First-principles data

At the r2SCAN+rVV10 level, initially bare Au(100), after adsorbing 17.8 H per nm² (1.34 nm² cell) (remark: a rebuilt layer, which a real surface needn't reach) shows a broken backbonds per supercell of 26. At the DFT-HSE06 level, interstitial H near the SiO₂/Si₀.₇₅Ge₀.₂₅(001) interface, with the Si₀.₇₅Ge₀.₂₅ strained to Si (within amorphous SiO₂, 0.9 Å off interface 2, attached to 1 O in charge state q = +1, to 1 Si in charge state q = -1) (remark: one site in one model) shows a net spin magnetic moment in charge state -1 of 0.00 μB, a H–Si bond length, the shortest bond of the H atom, in charge state -1 of 1.526 Å and a partial charge of the hydrogen atom from intrinsic atomic orbitals, charge state -1 of -0.26 e. At the DD-PBE0 on HSE06 geometries level, the magnesium-oxygen pair (Mg_Si–Oᵢ) in 4H-SiC (4H polytype, charge -1, spin 1/2, on the quasi-cubic site of Si, about Cs symmetry, nucleus: O with 1 C at 1.35 Å, 1 Si at 1.63 Å and 1 Mg at 1.94 Å, part of the defect, 1.35 Å from the atom with the most spin) shows an isotropic hyperfine interaction with the oxygen-17 nucleus of -22.8 MHz, a ¹⁷O anisotropic HFCC A_aniso (A∥ = A_iso + 2A_aniso) of -16.6 MHz, an electric quadrupole interaction constant eQV_zz/h of O-17 of -7.69 MHz and a spin-up minus spin-down electron count in the atom's Voronoi cell of 0.093 electrons. At the DFT-PBEsol level, the band of the symmetric Mo-Cl stretch of Cl bonded to Mo and Rh (mixed with the Rh-Cl stretch of Cl bonded to Mo and Rh; one mode per cell) at the reacting site after the step MoCl5 → MoCl4* + Cl* on bare rhodium (111) substrate (computational cell 1.0 nm² in area) (remark: the product may have lower forms) shows a d_avg of the bonds involved in the stretching mode of 2.359 Å. According to ωB97M-V//ωB97X-D3(BJ), the gas-phase dissociative ionization e⁻ + B(NMe2)2 → B(NMe2) + NMe2⁺ (rearranged) + 2 e⁻ (remark: not checked against measurements) has a thermodynamic energy threshold E_thr at 0 K of 8.91 eV. At the r2SCAN+rVV10 level, initially clean Nb(110) after adsorption of 9.8 F atoms per nm² (periodic surface cell, 0.92 nm² in area) (remark: from a provisional projection) shows a pre-modification mean ICOHP of the Nb-Nb back bonds that survive, at surface Nb that becomes bonded to 2 added F of -2.13 eV and an average back-bond ICOHP to Nb after surface modification (unbroken bonds, surface Nb with 2 added F) of -1.91 eV. According to LAK on r2SCAN geometries, an O atom (bonded to 1 In and 3 Zn; 2.69 Å from the defect) at interstitial H (charge -1; as H on metal; nearest metals In at 1.9 Å, In at 2.1 Å, Zn at 2.7 Å, Zn at 2.9 Å and In at 3.1 Å) in amorphous InGaZnO_x (In/Ga/Zn molar ratio 5/1/6) (remark: such values missed their lab check; a learned potential made the glass; usually not the lowest form at this charge) has a NQCC C_Q for ¹⁷O of 1.66 MHz. According to r2SCAN + T-matrix, the zinc interstitial (Znᵢ) in diamond (C) (charge state q = 0) (remark: not checked against measurements) has a lowest resonant phonon-scattering frequency, sharp or broad, from the scattering phase shifts of 7.1 THz. According to DFT-HSE06, the niobium-oxygen pair (Nb_Zr–Oᵢ) in m-ZrO₂ (charge 0, spin 1/2, about C1 symmetry, nucleus: Nb with 7 O at 1.92 to 2.39 Å, part of the defect, 3.72 Å from the atom with the most spin) (remark: this charge is never the stable one) has a spin-up minus spin-down electron count in the atom's Voronoi cell of -0.001 electrons and an integrated d spin density inside the atomic PAW sphere of -0.001 electrons. At the DFT-r2SCAN level, an O atom (bonded to 3 Ga at 1.86 to 2.09 Å) in amorphous InGaZnO_x (In/Ga/Zn molar ratio 2/3/1) (non-defective cell, melt-quench realization 7) (remark: such values missed their lab check; a learned potential made the glass) shows a NQCC C_Q for ¹⁷O of 4.20 MHz and an asymmetry ηQ of the quadrupole coupling tensor of 0.54. At the r2SCAN molecular dynamics level, the recoil ejection of HfS from the surface of rearranged form of bare monoclinic HfO2(001), then modified (O replaced by S: 2.8 per nm²) (kick along the outward normal to the group HfS as a whole with ligands that it shared with its neighbours, which has 4 Hf-O, 1 Hf-S and 1 S-Hf bonds to the surface and whose Hf lies 1.16 Å below the highest atom, 1.06 nm² cell at 0 K, one trajectory after a recoil of 18.43 eV, the departing fragment being the kicked atoms with any ligands that hung on them, less any that have broken away) shows a restoring force on the departing fragment at 128.03 fs of 3.21 eV/Å, a restoring force on the departing fragment at 161.03 fs of 0.86 eV/Å, a restoring force on the departing fragment at 201.88 fs of 0.52 eV/Å and a restoring force on the departing fragment at 247.37 fs of 0.37 eV/Å. According to r2SCAN+rVV10, a loss peak (mostly the rock of CH3 bonded to N) in the infrared difference spectrum (after less before, reacting groups only, field normal to the surface, 20 cm-1 line width) of the step O-H* + O-SiMe2(NMe2)* → (O)2SiMe2* + HNMe2 (earlier: SiMe2(NMe2)2 binds at O-H and loses NMe2 as HNMe2) on hydroxyl-covered (0001) face of alpha-Al₂O₃ with 15.3 bridged OH groups/nm² (computational cell 1.4 nm² in area) (remark: not checked against measurements; the product may have lower forms) has a per-cell reduction in infrared intensity IIR, from peak height as a single-line equivalent of 4.3 km/mol. At the DFT-PBEsol level, randomly placed Re atoms on Al sites in RuAl in Pm-3m (2.8 per 100 lattice sites, or 6% of the Al sites) shows a minimum interatomic distance r_min for Re-Re pairs of 3.10 Å, a d_min(Re–Al) of 2.89 Å, a d_min(Re–Ru) of 2.50 Å, a minimum interatomic distance r_min for Al-Al pairs of 2.90 Å, a d_min(Al–Ru) of 2.54 Å and a minimum interatomic distance r_min for Ru-Ru pairs of 2.94 Å. At the harmonic transition-state theory on RPBE//rev-vdW-DF2 level, Cu(dmap)2* → Cu(CH₃N(CH₃)CH₂C(CH₃)O)(dmap)* + H* on the Al-terminated θ-CuAl₂(001) slab precovered with 2.7 adsorbed CH₃CH(CH₂)CH₃ per nm² (1.83 nm² cell, dmap: 1-dimethylamino-2-propoxide) (remark: the surface itself rearranges; the search may have missed a lower arrangement of the layer; any barrier to entering the layer is left out; may be too fast, as any rise to the separated fragments isn't counted) shows a log10 of the probability of reaction per impinging gas molecule at 300 °C, provided the layer does not block it of -18.6. According to DFT-r2SCAN, an O atom (bonded to 3 In and 1 Zn; 3.42 Å from the defect) at interstitial H (charge -1; as H on metal; nearest metals Zn at 1.7 Å, In at 1.9 Å, Zn at 2.8 Å, Zn at 3.0 Å and Zn at 3.4 Å) in amorphous indium zinc oxide with an atomic In:Zn ratio of 2:1 (remark: not checked against measurements; a learned potential made the glass; usually not the lowest form at this charge; includes a lasting rearrangement of the glass; without the cell's charged background, about 0.2 eV higher per unit of positive charge; with the core hole its sign may differ) has an O 1s XPS binding energy shift (initial-state approximation) referenced to the mean of all O sites in the defect-free film of -0.20 eV and a ΔEB(O 1s, initial state) with respect to the same site in the defect-free cell of -0.08 eV. At the DFT-r2SCAN level, a Ga atom (bonded to 5 O; 3.69 Å from the defect) at an O vacancy holding one H (charge -1; as H on metal; the missing O was bonded to 2 Ga; nearest metals Ga at 1.9 Å, Ga at 2.3 Å, Zn at 2.6 Å, Ga at 2.9 Å and Zn at 3.0 Å) in amorphous InGaZnO_x (In/Ga/Zn molar ratio 1/4/1) (remark: such values missed their lab check; a learned potential made the glass; metals trap two of the electrons, and in HSE06 such forms are almost never as stable as charge +1) shows a ⁷¹Ga quadrupolar coupling constant C_Q of 14.2 MHz and an asymmetry ηQ of the quadrupole coupling tensor of 0.34. At the DFT-r2SCAN level, antimony diffusion via vacancies in MoSi₂ in I4/mmm (Si-site substitutional–vacancy pair, vacancy also on the Si site) (remark: this method missed its lab check; may not be converged with the cell's size) shows an activation energy of diffusion at a fixed vacancy concentration of -0.06 eV. At the binary-encounter-Bethe (BEB) theory on G0W0 levels//ωB97X-D3(BJ) level, gaseous NbMe2 (name: dimethylniobium) (remark: not checked against measurements) shows an electron-impact TICS at 8 eV of 0.342 Å², an electron-impact TICS at 10 eV of 1.25 Å², an electron-impact TICS at 12 eV of 2.50 Å², an electron-impact TICS at 15 eV of 4.45 Å², an electron-impact TICS at 20 eV of 7.58 Å² and an electron-impact TICS at 30 eV of 11.3 Å². According to r2SCAN+rVV10//rev-vdW-DF2, RhCl3 adsorbed on Si-terminated MnP-type RhSi(011) (axes b < a < c) precovered with 7.6 CH3 per nm² (slab area 1.58 × 10⁻¹⁴ cm² per cell) (remark: the same calculation in rev-vdW-DF2 missed its lab check on clean surfaces; the layer rearranges into a higher form than its reference, and a lower one may exist; the search may have missed a lower arrangement of the layer) has an energy of adsorption (negative = exothermic) of -2.67 eV. According to DFT-r2SCAN, B bound to the Al vacancy in NbAl₃ in I4/mmm (energetically preferred site on the aluminum sublattice, boron adjacent to 4 Nb and 8 Al) (remark: not checked against measurements) has a vacancy trapping energy of interstitial boron neglecting zero-point energy (positive when trapping is favorable) of 2.16 eV and a vacancy trapping energy of interstitial boron with zero-point correction (positive when trapping is favorable) of 2.24 eV. According to harmonic transition-state theory on RPBE//rev-vdW-DF2, the reaction cyclo[C(CH)CCCHCH]* → CHC(C)CHCHC* on Al-terminated Ni2Al3(10-11) (remark: the saddle has no imaginary mode on a rigid slab; the barrier may be too low, as DFT didn't follow the whole path) has a log10(k1/s⁻¹), forward step, T = 200 °C of -0.9, a log10(k1/s⁻¹), forward step, T = 300 °C of 1.6, a log10(k1/s⁻¹), forward step, T = 400 °C of 3.3 and a log₁₀ of the backward rate constant kb (s⁻¹) at 300 °C of 5.2. At the r2SCAN+rVV10 level, the band of the O-H stretch of hydrogen-bonded OH bonded to Si (one mode per cell) at the reacting site after the step Hf-O-H* + Zr(NMe2)4 → Hf-O-Zr(NMe2)3* + HNMe2 (earlier: HfCl4 binds at O-H and loses Cl as HCl, then H2O replaces the grafted group's Cl with OH, releasing HCl (three times)) on α-cristobalite SiO2(101) with 4.9 single silanols per nm² (1.6 nm² cell) (remark: such values missed their lab check in r2SCAN+rVV10; the product may have lower forms) shows a harmonic frequency of 2009 cm⁻¹ and a harmonic frequency with H replaced by D of 1503 cm⁻¹. At the optB86b-vdW level, two-layer GaSe in parallel orientation (lower layer AbbA, upper layer BccB) (2 GPa pressure applied perpendicular to the layers, first letter is the lowest site, anion sites in capitals) (remark: not checked against measurements) shows a VBM relative to the vacuum level above of -5.514 eV and a conduction band edge Ec relative to the vacuum level on the upper side of -4.202 eV. At the HISS level, Ge on Al's site next to a vacancy of N in wurtzite AlN in P63mc (net spin 0 μB at charge 0 and 1 μB at charge -1, in a metastable form at charge 0) (remark: one charge is never the lowest (negative U); from an extrapolated curve; such barriers missed their lab check, and real ones can be far lower) shows an electron capture barrier Eb (classical, CCD, initial charge state q = 0) of 0.07 eV. According to ωB97M-V/SMD//B3LYP-D4, the intermediate in the aqueous cleavage of the Si-H bond of SiH2(OH)-H by water (3 further explicit waters, in pure water, associative path; at this point: adduct) has a Wiberg bond index (WBI) for the Si-H bond to the departing group of 0.87, an IAO-derived charge of the silicon center of 1.02 e and a leaving-hydrogen IAO charge of -0.24 e. According to optB88-vdW on rev-vdW-DF2 geometries, an ordered monolayer of the phosphonic acid C8H19O3P (R-PO(OH)2 → RPO3* + H2, R = octyl) on adsorbate-free Ag(111) surface (grafting density 3.97 molecules/nm², 2 per simulation cell) (remark: not checked against measurements) has a reaction energy per molecule relative to the uncoated surface and gas-phase molecules (negative = favorable) of -0.70 eV. According to ωB97M-V/SMD//B3LYP-D4 with 12 explicit outer waters plus a DLPNO-CCSD(T) correction found without them, the aqueous equilibrium [TeO(C2H3O2)(OH)4]⁻ + C2H4O2 ⇌ [TeO(C2H3O2)2(OH)3]⁻ + H2O (ligand, in any protonation state: acetate) (remark: not checked against measurements, and ωB97M-V/SMD's mean absolute error on binding constants is 2.5 log units) has a log K value for the reaction at 25 °C of -4.3. At the r2SCAN with half a core hole level, an O atom (of a hydroxyl; neighbours Ga at 1.87 Å (which has 5 O), Ga at 1.98 Å (5 O); H at 0.980 Å; 0.98 Å from the defect) at interstitial H (charge +1; as a hydroxyl; nearest metals Ga at 2.4 Å, Zn at 2.5 Å, Ga at 2.6 Å, Ga at 3.0 Å and Ga at 3.1 Å) in amorphous gallium zinc oxide with an atomic Ga:Zn ratio of 2:1 (1 eV line broadening, absolute energy scale set by the measured peak of ZnO) (remark: not checked against measurements; a learned potential made the glass) shows an absolute height of the 1st of 3 peaks in the oxygen K-edge absorption spectrum of 0.81 Mb, an O K-edge XAS intensity at the top of peak 2 of 3 (as a cross section) of 1.61 Mb and a σ_peak (O K-edge XAS, peak 3 of 3) of 0.63 Mb. At the ωB97M-V//ωB97X-D3(BJ) level, the gas-phase dissociation P(NHMe)3⁺ → P(NHMe)2 + NHMe⁺ (rearranged) (remark: not checked against measurements) shows a ΔE_diss(0 K) of 2.12 eV. At the DFT-HSE06 level, substitutional germanium (Ge_Hf) near the interface in an amorphous HfO₂-on-InGaZn₄O₇ stack, both layers amorphous (1.1 Å into the amorphous HfO2 from interface 1, at a site bonded to 5 O, Fermi level at the VBM of amorphous InGaZn4O7, against Ge and hcp Hf) (remark: one site in one model; includes a wider rearrangement of the stack; a hybrid's energy for a metal is a doubtful reference; not checked against measurements) shows a formation energy of the defect with charge q = +2 of 2.76 eV and a formation energy of the defect with charge q = 0 of 5.15 eV. At the r2SCAN+rVV10 level, the band of the antisymmetric C-H stretch of CH3 bonded to C (mixed with the antisymmetric C-H stretch of CH2 bonded to C and Zn; the 2nd highest in wavenumber of 3 such; one mode per cell) at the reacting site after the step ZnEt2 → ZnEt* + Et* on bare molybdenum (110) substrate (computational cell 1.1 nm² in area) (remark: the product may have lower forms) shows a d_avg of the bonds involved in the stretching mode of 1.095 Å, a bond-parallel Cartesian force constant k∥ between the two bonded atoms of 29.2 eV/Å² and a contribution of the assigned motion to the band of 71 %. According to LAK with a full core hole on r2SCAN geometries, an O atom (neighbours In at 2.03 Å (which has 5 O), In at 2.07 Å (6 O), In at 2.09 Å (5 O)) in amorphous In-Ga-Zn oxide (In:Ga:Zn = 3:2:1) (defect-free, quenched sample 1, 1 eV broadening, energy scale calibrated to ZnO's measured peak) (remark: such values missed their lab check; a learned potential made the glass) has an O K-edge absorption threshold (taken at a cross-section of 0.25 Mb) of 530.76 eV, a centre of gravity of the oxygen K-edge X-ray absorption spectrum over 528–548 eV of 538.54 eV, an O K-edge NEXAFS peak position (1st of 4) of 532.5 eV, an energy position of oxygen K-edge XANES peak 2 of 4 of 535.5 eV, an energy of the 3rd of 4 peaks in the O K-edge XAS spectrum of 538.0 eV and an energy position of peak 4 of 4 in the O K-edge X-ray absorption near-edge structure of 541.0 eV.